Computed values

PBE run on MnRhIrSi (#166) finished: maximum on-site magnetic moment = 3.59 μ_B, saturation magnetisation μ_0M_s = 1.03 T, magnitude of the spin polarization at the Fermi level = 5 %, energy of the lowest non-ferromagnetic order relative to the ferromagnetic state = 12 meV per magnetic atom
r2SCAN+U run on In5Cr3O12 (I213) finished: maximum on-site magnetic moment = 2.47 μ_B, saturation magnetisation μ_0M_s = 0.44 T, energy of the lowest non-ferromagnetic order relative to the ferromagnetic state = 16 meV per magnetic atom
r2SCAN run on LiSc2Pb (I4/mmm) finished: maximum on-site magnetic moment = 0.61 μ_B, saturation magnetisation μ_0M_s = 0.00 T, magnitude of the spin polarization at the Fermi level = 0.0 %, energy of the lowest non-ferromagnetic order relative to the ferromagnetic state = -23.3 meV per magnetic atom
r2SCAN run on Sc2NiGa (#225) finished: maximum on-site magnetic moment = 0.52 μ_B, saturation magnetisation μ_0M_s = 0.00 T, magnitude of the spin polarization at the Fermi level = 0.0 %, energy of the lowest non-ferromagnetic order relative to the ferromagnetic state = -11 meV per magnetic atom
r2SCAN run on ZrPtGa (#216) finished: maximum on-site magnetic moment = 0.30 μ_B, saturation magnetisation μ_0M_s = 0.19 T, magnitude of the spin polarization at the Fermi level = 89 %, energy of the lowest non-ferromagnetic order relative to the ferromagnetic state = 39 meV per magnetic atom
r2SCAN run on Y4Ge2Sb (#122) finished: maximum on-site magnetic moment = 0.11 μ_B, saturation magnetisation μ_0M_s = 0.06 T, magnitude of the spin polarization at the Fermi level = 72 %, energy of the lowest non-ferromagnetic order relative to the ferromagnetic state = 7 meV per magnetic atom
r2SCAN run on LiMnN (#166) finished: maximum on-site magnetic moment = 3.47 μ_B, saturation magnetisation μ_0M_s = 0.00 T, energy of the lowest non-ferromagnetic order relative to the ferromagnetic state = -912 meV per magnetic atom
r2SCAN run on ThAgHg (#194) (remark: the magnetic order is undecided) finished: maximum on-site magnetic moment = 0.12 μ_B, saturation magnetisation μ_0M_s = 0.00 T, magnitude of the spin polarization at the Fermi level = 0.0 %, energy of the lowest non-ferromagnetic order relative to the ferromagnetic state = -4 meV per magnetic atom
r2SCAN run on samarium orthochromite (#62) (remark: 4f moments left out) finished: maximum on-site magnetic moment = 2.34 μ_B, saturation magnetisation μ_0M_s = 0.00 T, energy of the lowest non-ferromagnetic order relative to the ferromagnetic state = -48 meV per magnetic atom
r2SCAN run on ScMnB4 (#65) finished: maximum on-site magnetic moment = 1.74 μ_B, saturation magnetisation μ_0M_s = 0.00 T, magnitude of the spin polarization at the Fermi level = 0.0 %, energy of the lowest non-ferromagnetic order relative to the ferromagnetic state = -14 meV per magnetic atom
r2SCAN run on mackinawite (FeS) (P4/nmm) finished: maximum on-site magnetic moment = 2.95 μ_B, saturation magnetisation μ_0M_s = 0.00 T, energy of the lowest non-ferromagnetic order relative to the ferromagnetic state = -359 meV per magnetic atom; vs lab value: FeS (hexagonal): ordered moment 4 μB (for Fe, neutron diffraction)
r2SCAN run on CuNiS4 (#14) finished: maximum on-site magnetic moment = 1.20 μ_B, saturation magnetisation μ_0M_s = 0.00 T, magnitude of the spin polarization at the Fermi level = 0.0 %, energy of the lowest non-ferromagnetic order relative to the ferromagnetic state = -29 meV per magnetic atom
r2SCAN+rVV10 run on chalcopyrite AgFeSe2 finished: maximum on-site magnetic moment = 3.43 μ_B, saturation magnetisation μ_0M_s = 0.00 T, energy of the lowest non-ferromagnetic order relative to the ferromagnetic state = -442 meV per magnetic atom
r2SCAN run on K2CuF4 (I4/mmm) (remark: the magnetic order is undecided) finished: maximum on-site magnetic moment = 0.77 μ_B, saturation magnetisation μ_0M_s = 0.11 T, magnitude of the spin polarization at the Fermi level = 100 %, energy of the lowest non-ferromagnetic order relative to the ferromagnetic state = 0.0 meV per magnetic atom
PBEsol run on LaCrF6 (R-3) (remark: the magnetic order is undecided) finished: maximum on-site magnetic moment = 2.32 μ_B, saturation magnetisation μ_0M_s = 0.00 T, energy of the lowest non-ferromagnetic order relative to the ferromagnetic state = 0.0 meV per magnetic atom
r2SCAN+U run on NiAlF6 (#148) finished: maximum on-site magnetic moment = 2.27 μ_B, saturation magnetisation μ_0M_s = 0.00 T, energy of the lowest non-ferromagnetic order relative to the ferromagnetic state = -3 meV per magnetic atom